hexagonal PtNi6Sn in P-6m2, no. 187 by HSE06 (remark: doubtful: the cells may be in different spin or electronic states, so their differences needn't come from the stated change) → density of states within about 0.4 eV of the Fermi level 0.435 states/eV per atom, spin polarisation near the Fermi level -38.84 %, largest spin moment on one atom 0.785 μB
Rh2PtNi in P4/mmm by PBEsol → density of states within about 0.4 eV of the Fermi level 1.441 states/eV per atom, spin polarisation near the Fermi level -18.40 %, largest spin moment on one atom 0.818 μB
tetragonal Y2AgZn4Al3 in P-4m2, no. 115, neutral vacant Al site (4-fold site), 30-atom cell by LDA → density of states within about 0.4 eV of the Fermi level 0.462 states/eV per atom
La4AsTe7 in P-4m2 by EV93 (remark: doubtful) → density of states within about 0.4 eV of the Fermi level 0.213 states/eV per atom
monoclinic LaZrTaN3 in P21/m, no. 11 by optPBE-vdW → density of states within about 0.4 eV of the Fermi level 0.336 states/eV per atom
tetragonal WRuNi2 in I-4m2, no. 119, substitutional Au impurity at the Ru site, 1 in 8 by r²SCAN → density of states within about 0.4 eV of the Fermi level 0.848 states/eV per atom
CaLaIr in Pnma by vdW-DF-C09 → density of states within about 0.4 eV of the Fermi level 0.602 states/eV per atom
tetragonal HfZr2NbN4 in P4/mmm, no. 123 by PBEsol → density of states within about 0.4 eV of the Fermi level 0.328 states/eV per atom
trigonal niobium monosulfide (NbS) in P3m1, no. 156, substitutional Pb impurity at the Nb site, 1 in 18 by HSE06 → density of states within about 0.4 eV of the Fermi level 0.507 states/eV per atom
trigonal W2Mo4C5Si in P3m1, no. 156, substitutional Sb impurity at the Si site, 1 in 4 by rVV10 → density of states within about 0.4 eV of the Fermi level 0.378 states/eV per atom
orthorhombic HfZr3C2N2 in Pmm2, no. 25, substitutional Mo impurity at the Zr site (site 3 of 3), 1 in 12 by HSE06 → density of states within about 0.4 eV of the Fermi level 0.219 states/eV per atom
orthorhombic Pt3Ni7 in Pmm2, no. 25 by r²SCAN → density of states within about 0.4 eV of the Fermi level 1.117 states/eV per atom, spin polarisation near the Fermi level -63.04 %, largest spin moment on one atom 0.843 μB
monoclinic HfZr2NbZn8 in Cm, no. 8, neutral Hf-on-Zn antisite defect (site 3 of 4), 36-atom cell by r²SCAN+rVV10 → density of states within about 0.4 eV of the Fermi level 0.802 states/eV per atom
tetragonal Ba2MgGa4Al3 in P-4m2, no. 115 by HSE12s → density of states within about 0.4 eV of the Fermi level 0.266 states/eV per atom
trigonal Ru4Rh in P-3m1, no. 164, substitutional Au impurity at the Ru site (site 4 of 4), 12.5% Au by r²SCAN → density of states within about 0.4 eV of the Fermi level 0.905 states/eV per atom
triclinic TaW4S8Se2 in P1, no. 1, substitutional P impurity at the Se site (site 2 of 2), 1 in 4 by HSE06+D3(BJ) (remark: doubtful: the average over energy may be far from the value at the Fermi level itself, and can even change the other way) → density of states within about 0.4 eV of the Fermi level 0.207 states/eV per atom
rhombohedral Zr2WTi2C5 in R3m, no. 160, substitutional Ta impurity at the Zr site (site 1 of 2), 1 in 8 by r²SCAN+SOC → density of states within about 0.4 eV of the Fermi level 0.251 states/eV per atom
hexagonal GaAl5 in P-6m2, no. 187, substitutional Sn impurity at the Ga site, 1 in 4 by HSE06 → density of states within about 0.4 eV of the Fermi level 0.354 states/eV per atom
trigonal Zr3Se2Te4 in P-3m1, no. 164 by HSE06+D3(BJ) → density of states within about 0.4 eV of the Fermi level 0.176 states/eV per atom
monoclinic Ti2Mo3Si4 in P21/c, no. 14, substitutional As impurity at the Si site (next to 4 Mo, 1 Si and 4 Ti), 1 in 16 by HISS → density of states within about 0.4 eV of the Fermi level 0.455 states/eV per atom
hexagonal Mg14YMn in P-6m2, no. 187 by WC → density of states within about 0.4 eV of the Fermi level 0.554 states/eV per atom, spin polarisation near the Fermi level -17.14 %, largest spin moment on one atom 4.095 μB
trigonal Ti5NbAl2C4 in P3m1, no. 156 by HSE06 → density of states within about 0.4 eV of the Fermi level 0.257 states/eV per atom
Zr2TiPdNi3P4 in Pm by PBEsol → density of states within about 0.4 eV of the Fermi level 0.398 states/eV per atom, energy of mixing from Zr3PdNi3P4 and Ti3PdNi3P4 in the Pm structure 11.03 meV/atom
NiAs-type titanium monoselenide, substitutional Li impurity at the Ti site, 1 in 18 by GFN1-xTB (tight binding) → density of states within about 0.4 eV of the Fermi level 3.596 states/eV per atom
monoclinic Fe2Co5Ni4Pd in C2/m, no. 12 by r²SCAN → density of states within about 0.4 eV of the Fermi level 0.776 states/eV per atom, spin polarisation near the Fermi level -66.87 %, largest spin moment on one atom 3.083 μB
rhombohedral V2CS in R-3m, no. 166, substitutional Se impurity at the S site, 1 in 7 by r²SCAN → density of states within about 0.4 eV of the Fermi level 0.664 states/eV per atom
ZrMo2N3 in P63/mcm by r²SCAN → density of states within about 0.4 eV of the Fermi level 0.461 states/eV per atom
hexagonal TbCuSi in P63/mmc, no. 194, neutral Si-on-Cu antisite defect, 24-atom cell by PBEsol → density of states within about 0.4 eV of the Fermi level 2.421 states/eV per atom, spin polarisation near the Fermi level -79.55 %, net spin moment of the cell 48.51 μB, largest spin moment on one atom 5.950 μB
trigonal Ti5V3Al2N6 in P3m1, no. 156 by vdW-DF → density of states within about 0.4 eV of the Fermi level 0.542 states/eV per atom
cubic Ni6Zn2C in Fm-3m, no. 225, substitutional Ag impurity at the Zn site, 1 in 8 by r²SCAN (remark: doubtful) → density of states within about 0.4 eV of the Fermi level 0.591 states/eV per atom
rhombohedral Fe2CoPd3Ni2 in R3m, no. 160, substitutional Li impurity at the Ni site (next to 3 Fe, 6 Ni and 3 Pd), 12.5% Li by PBEsol → density of states within about 0.4 eV of the Fermi level 1.041 states/eV per atom, spin polarisation near the Fermi level -52.58 %, net spin moment of the cell 37.08 μB, largest spin moment on one atom 2.833 μB
orthorhombic CoNi2Cu3Al6 in Cmmm, no. 65 by r²SCAN → density of states within about 0.4 eV of the Fermi level 0.271 states/eV per atom, spin polarisation near the Fermi level -10.36 %, largest spin moment on one atom 0.776 μB